Computed values

TiTeSe [P-3m1] was studied in rev-vdW-DF2, where its E_form equals -0.9 eV per atom.

PdCs2S2 [#71] was studied in PBEsol, where its E_form equals -0.9 eV per atom.

Within EAM (force field), Al3Co2Fe [#139] is found to have a volume per atom of 13 A^3/atom.

Within r2SCAN, ordered Pb3Ge1.5Si2.5 [#160] (on the lattice of Sn6Ge3Si5) is found to have an average nearest-neighbour interatomic distance of 2.517 Å and an average of the 4 shortest interatomic distances from the Pb site of 2.704 Å.

CoFe2 [#164] (-2.4% biaxial strain in the (0001) plane) was studied in PBEsol, where its near-Fermi-level density of states (DOS, window half-width ≈ 0.2 eV) equals 0.790 states/eV per atom, its mean Fermi velocity ⟨v_F⟩ equals 3.641 10⁵ m/s, its electron spin polarization in an energy window around E_F equals -32.21 %, its highest spin moment of any atom equals 2.452 μ_B, its magnetocrystalline anisotropy energy (MAE, easy axis positive) equals 0.107 meV per atom and its E_MCA/V (easy axis positive) equals 1.615 MJ/m³.

Within PBEsol, CoIrV2 [#166] (remark: not the ground state) is found to have an E_form of -0.2 eV per atom.

Within PBEsol, NiSrSe3 [#186] is found to have a volume per atom of 22 A^3/atom.

Within r2SCAN, ScLaCd6 [#123] (-0.8% biaxial strain in the (001) plane) is found to have a volume per atom of 23 A^3/atom.

Ti5Co6Ta [#65] (at 20 GPa) was studied in SevenNet-l3i5 (machine-learned potential) (remark: doubtful: it relaxed to a cell whose proportions differ from the given one's by over 8%), where its volume per atom equals 12 A^3/atom.

Within PET-OMat-S (machine-learned potential), Co4IrZr [#216] (+1.5% uniaxial strain along [001]) is found to have a strain energy of 1.761 meV per atom and a tension-positive uniaxial stress of 2.857 GPa.

Within PBEsol, TiNbN [#129] is found to have a bulk modulus B_0 of 214 GPa.

Rb2AsGeH [#11] was studied in PBEsol (remark: without LO-TO splitting), where its top zone-centre optical mode equals 1545 cm-1.